crystal	space group	case	method	remark	result
single Cu adatom at an W-substituted A-type step of Cu(111), with every second edge atom replaced by W	-	-	transition-state theory on RPBE with PBEsol's prefactor	the same calculation in r2SCAN+rVV10 missed its lab check on barriers; the slab's magnetism may be an artefact; the added element's arrangement is assumed	edge-diffusion jump rate per path along the base of the step at 25 °C 450000 s⁻¹; edge-diffusion jump rate per path along the base of the step at 100 °C 1.1e+07 s⁻¹; edge-diffusion jump rate per path along the base of the step at 250 °C 4.4e+08 s⁻¹; edge-diffusion jump rate per path along the base of the step at 400 °C 3.4e+09 s⁻¹
gaseous AlOF2	-	name: difluorooxoaluminium	PBE0-D3(BJ)//ωB97X-D3(BJ)	not checked against measurements	vertical IP 12.82 eV; adiabatic ionisation energy 11.99 eV; electron affinity at the fixed neutral geometry 2.80 eV; EA (adiabatic) 3.25 eV; VDE (anion) 3.69 eV
CCCCC on Mo(321)	-	-	r2SCAN+rVV10//rev-vdW-DF2	the same calculation in rev-vdW-DF2 missed its lab check	formation energy (reference species: CH4(g), H2(g)) 5.99 eV
aqueous cleavage of the Si-O bond of Si(OH)3-OSO2OH (a cluster model of SiO2 in sulfuric acid) by H3PO4	-	3 additional explicit water molecules, 1 M etchant, associative mechanism	r2SCAN-D4/SMD//B3LYP-D4	this method missed its lab check	activation free energy at 25 °C (largest rise from the reactants or any earlier minimum) 41.1 kJ/mol; common logarithm of the transition-state theory (TST) rate per bond per second in 1 molar etchant at 25 °C 5.6
Sc-doped anatase TiO2 with 2 Sc on the Ti sublattice and 2 H at interstitial sites per 8 f.u.	-	most stable configuration found, cell and ions fully relaxed, P-1 symmetry	DD-PBE0 on r2SCAN+rVV10 geometries	not checked against measurements	calculated energy band gap 3.88 eV
indium gallium zinc oxide (InGaZnO4)	P2/m	H in an interstitial position complexed with a native O interstitial, Ga and Zn ordered in rows, charge +1, C1 symmetry, local vibrational mode: the 3rd highest of 4, shared by the defect's O and H	r2SCAN	-	fraction of the mode's kinetic energy on one O atom 1.45 Å from the defect O atom 0.49; fraction of the mode's kinetic energy localized on the defect's O atom 0.41; fraction of the mode's kinetic energy localized on the defect's H atom 0.09
gas-phase dissociative ionization e⁻ + SiMe2F2 → SiMe2F + F⁺ + 2 e⁻	-	-	PBE0-D3(BJ)//ωB97X-D3(BJ)	not checked against measurements	thermochemical onset at 0 K 24.18 eV
polar orthorhombic (Pca21) ZrO2 with La on 6.25% of the cation sites and compensating vacancies on 1.56% of the O sites	-	(001) film at -2% biaxial strain, one quasi-random Zr30La2O63 cell	r2SCAN+rVV10	-	ECN(La) 6.5; mean bond length around La 2.386 Å; ECN(Zr) 6.6; mean bond length around Zr 2.130 Å; ECN(O) 3.3; mean bond length around O 2.133 Å
fluorinated wurtzite ZnO(10-10) with 11.9 F/nm²	-	reaction Zn* + 2 F* + 2 Al(CH3)3(g) → Zn vacancy + Zn(CH3)2(g) + 2 AlF(CH3)2(g) at a top Zn atom (originally bonded to 4 F and 1 O), surface area of 1.34 nm² per cell	RPBE//r2SCAN+rVV10	r2SCAN+rVV10 missed its lab check on which materials etch; the surface is metastable, as it has a lower form	overall reaction energy per removed atom -1.02 eV
Si(100) (bare, buckled dimers, p(2×2)) vs. Al2O3 (amorphous, 7.2 OH nm⁻²)	-	initial uptake of SiH4 with no inhibitor, gas-phase precursor at a pressure of 10 Pa	transition-state theory on HSE06-D3(BJ)//r2SCAN+rVV10 (no better than guessing on published processes)	r2SCAN+rVV10 missed its lab check on sticking probabilities; first steps on ideal surfaces, not a film's selectivity; one patch of a glass that a learned potential made; the slab has a lower form; this approach missed its lab check on selectivity; uptake on Al2O3 is rough	log10 S at 400 °C (S being the uptake rate on bare Si divided by that on Al2O3) 4.6; log10 S at 500 °C (S being the uptake rate on bare Si divided by that on Al2O3) 4.0; log10 S at 600 °C (S being the uptake rate on bare Si divided by that on Al2O3) 2.7
initially clean TiN(100) with 8.4 nm⁻² of N replaced, each by 3 F	-	removal of one surface atom as TiF4(g), surface area of 0.71 nm² per cell	r2SCAN+rVV10	not checked against measurements; a rebuilt layer, which a real surface needn't reach; an upper bound	lowest removal energy found among the sites, with any ligands supplied by the surface 2.66 eV
acidic hydrolysis of Ge(OH)3-Cl with H3O⁺ in aqueous solution (Ge–Cl bond scission)	-	3 additional explicit water molecules, 1 M etchant, associative mechanism	ωB97M-V/C-PCM//B3LYP-D4	this method missed its lab check; in ωB97M-V/SMD it lies below a neighboring minimum, so is no barrier from that side; probably too high, as the hydronium must stay beside the bond	G_rel of the 2nd TS (2 H transfers, T = 25 °C, zero at isolated reactants) 80.6 kJ/mol
Mo(NMe2)4 adsorbed on bare Co(0001)	-	non-dissociative adsorption, θ = 0.68 nm⁻²	vdW-DF2	-	shortest Mo-Co bond length between adsorbate and surface 2.74 Å
wurtzite AlN with Lu on 16.7% of the cation sites	-	(0001) film at -1% biaxial strain, one quasi-random Al40Lu8N48 cell	r2SCAN+rVV10	this method missed its lab check	high-frequency relative permittivity ε∞ perpendicular to c 4.62; extraordinary component of the high-frequency dielectric tensor, E ∥ c 4.81
nitrogen vacancy near the interface of silicon (111) with Si3N4	-	2.2 Å deep in the a-Si3N4 layer measured from interface 2, bonded to 3 Si	HISS	one site in one model; shallow levels aren't counted	preferred charge state for a Fermi level at the Si valence-band edge 1 e; equilibrium charge state at EF = EC in Si -1 e
monoclinic Hf0.5Zr0.5O2 of space group P21/c doped with La (12.5% of cation sites) and Ce (6.25% of cation sites), compensated by vacancies on 3.12% of O sites	-	relaxed lattice parameters and positions (zero stress), one Hf13Zr13La4Ce2O62 SQS, no configurational averaging	PBEsol	not checked against measurements	shortest pseudocubic lattice parameter 5.215 Å; intermediate pseudocubic lattice constant 5.262 Å; longest pseudocubic lattice parameter 5.347 Å
an isolated pair of neutral Zn and Hf atoms	-	lowest electronic state found, the interaction energy over the bare nuclei's repulsion	scalar-relativistic r2SCAN	not checked against measurements	φ(r = 0.8 Å) 0.0109; φ(r = 0.9 Å) 0.00729
β-Ga2O3 (C2/m) with Sn on 2.5% of the Ga sites (9.5×10²⁰ cm⁻³)	-	periodic array of neutral dopants, site beside 6 O, at the undoped r2SCAN lattice, no spin-orbit coupling	LAK on r2SCAN geometries	the same calculation in HSE06 missed its lab check	ΔEBM (pristine host, rigid-band model, equal electron density) 1.027 eV; m*e,opt of the undoped host in the RBA at matched carrier density 0.427 mₑ; bare plasma energy for the same number of electrons in the rigid bands of the undoped host 1.75 eV
electron-induced dipolar dissociation of gaseous SnF(NH2) into F⁻ and Sn(NH2)⁺	-	-	ωB97M-V//ωB97X-D3(BJ)	not checked against measurements	thermochemical onset at 0 K 8.48 eV
a Ge dangling bond (backed by three Si) near the interface of SiO2 on relaxed Si0.75Ge0.25(001)	-	0.6 Å into the Si0.75Ge0.25 from interface 2, Fermi level at the VBM of Si0.75Ge0.25, against H2 molecules	r2SCAN	one site in one model; not checked against measurements	ΔEf (q = +1) from the H-terminated site 1.60 eV; ΔEf (q = 0) from the H-terminated site 0.99 eV; ΔEf (q = -1) from the H-terminated site 1.05 eV
He–Au pair (neutral atoms, isolated)	-	classical trajectories on the repulsive branch of the lowest potential curve found, He impinging on stationary Au, laboratory impact energy	scalar-relativistic r2SCAN	not checked against measurements	elastic stopping cross section at 102 eV 6.90 eV Å²; elastic stopping cross section at 306 eV 11.1 eV Å²; elastic stopping cross section at 1020 eV 16.2 eV Å²; elastic stopping cross section at 3061 eV 19.5 eV Å²
a-WO3 surface (4.1 OH nm⁻²) representing the native oxide of tungsten	-	reaction Ru(tmm)(CO)3 → Ru(tmm)(CO)2* + CO (Ru(tmm)(CO)3 = tricarbonyl(trimethylenemethane)ruthenium), A = 1.46 nm² per cell	rev-vdW-DF2//r2SCAN+rVV10	r2SCAN+rVV10 missed its lab check on barriers; one patch of a glass that a learned potential made	barrier height measured from the adsorbed state 1.65 eV; energy of the transition state with respect to the separated reactants 1.06 eV
monoclinic zirconium oxide	-	H in an interstitial position complexed with a native O interstitial, charge -1, C1 symmetry, atom: the defect's O, with 1 H, 3 Zr and 6 O as neighbours	r2SCAN	-	highest local vibrational mode (LVM) frequency with only this atom allowed to move 969 cm^-1; Einstein wavenumber along the intermediate principal axis (all other atoms fixed) 563 cm^-1; Einstein wavenumber along the softest principal axis (all other atoms fixed) 419 cm^-1
reaction MoOCl4* + Si* → MoOCl3* + SiCl* on Si-terminated tetragonal MoSi2(112) precovered with 16.9 Si per nm²	-	in-plane cell area 1.24 nm²	rev-vdW-DF2	the layer has a lower arrangement that the search missed; the barrier may be too high, as the path starts above the reactants' lowest state; the surface itself rearranges; the layer rearranges into a lower form than its reference; the barrier may be too low, as DFT didn't follow the whole path; DFT didn't follow the whole path	d(Mo–Cl) at the transition state for the bond being cleaved 2.48 Å; chlorine-silicon distance in the activated complex (bond being formed) 3.57 Å; transition-state imaginary-mode wavenumber with immobile slab atoms, sign dropped 75 cm^-1; net atomic Bader charges summed over the adsorbate in the transition state -1.17 e; ZPVE correction to the forward barrier height -0.01 eV
antipolar orthorhombic (Pbca) HfO2 with La on 6.25% of the cation sites and Nb on 6.25% of the cation sites	-	stress-free, one quasi-random Hf28La2Nb2O64 cell	r2SCAN	not checked against measurements	energy above the polar orthorhombic phase (Pca2_1) -12.9 meV per formula unit
clean Pt(111) surface	-	MoO2Cl2 adsorbed on a full inhibitor layer of ethanol (bound by EtOH → C2H5O* + ½ H2; 4.2 per nm²), A = 1.67 nm² per cell	r2SCAN+rVV10	the reference layer relaxed to a lower form	minimum Mo(molecule)–O(inhibitor) distance 2.19 Å; closest O···Pt contact, O of the molecule to Pt of the surface 2.05 Å; Δz of the precursor's Mo from the undisturbed layer's top heavy atom, positive above it 0.7 Å; Q_Bader(adsorbate) -0.22 e
amorphous In-Ga-Zn oxide (In:Ga:Zn = 2:2:1)	-	O atom (bonded to 2 In and 1 Ga; 2.87 Å from the defect) at interstitial H (charge +1; as a hydroxyl; nearest metals Ga at 2.4 Å, In at 2.5 Å, Ga at 2.5 Å, Zn at 2.6 Å and Ga at 2.9 Å)	HSE06 on r2SCAN geometries	such values missed their lab check; a learned potential made the glass	¹⁷O C_Q -3.72 MHz
alpha-Al2O3	R-3c	C on O's site next to La on Al's site, charge 0, C1 symmetry, local vibrational mode: the 2nd highest of 2, mainly a stretch of Al-C	PBEsol at r2SCAN's lattice	its lab check passed, but had no case like this; may lie within the host's longitudinal optical band	harmonic wavenumber 873 cm^-1
the reaction AlH2(Me-amd)* → AlH2* + Me-amd* on Ir(111)	-	Me-amd: N,N'-dimethylacetamidinate	rev-vdW-DF2	-	d(Al–N) at the transition state for the bond being cleaved 2.58 Å; transition-state imaginary-mode wavenumber with immobile slab atoms, sign dropped 152 cm^-1; net atomic Bader charges summed over the adsorbate in the transition state 0.86 e; ZPVE correction to the forward barrier height 0.02 eV
*CH3OH → *CH3O + *H on CH2CHCH2*-precovered Rh(111), 3.0 CH2CHCH2* nm⁻²	-	in-plane cell area 1.01 nm²	optB88-vdW//rev-vdW-DF2	not checked against measurements	reaction energy with each species adsorbed separately -0.12 eV
Si(100)-(2×1), with one H on each dimer atom	-	Al atom (in AlCl2; bonded to 2 Cl, and to Si of the surface) of the adsorbed product of the step Si-H* + AlCl3 → Si-AlCl2* + HCl, coverage 0.85 per nm²	HSE06 ΔSCF on r2SCAN+rVV10 geometries	its lab check passed, but had no case like this; its calibration, in a metal, may not carry over; the product may have lower forms	Al 2p3/2 binding energy (referenced to the vacuum level of the adsorbate-free surface, calibrated to one measured line) 79.42 eV
otherwise hydrogen-covered germanium (001)-(2×1) surface	-	reaction Si2H5* → SiH* + SiH4(g) (elimination from an adsorbed fragment; the group's SiH3 leaves with one of its own H atoms) at the two atoms of one dimer (Ge-Si2H5 and Ge-H), A = 2.56 nm² per surface cell	ωB97M-V//r2SCAN+rVV10	not checked against measurements	barrier height with respect to the start of the path 1.79 eV; reverse activation energy from the adsorbed products 0.10 eV; ΔE‡_overall, largest rise from any state to a subsequent one, desorption step included 2.01 eV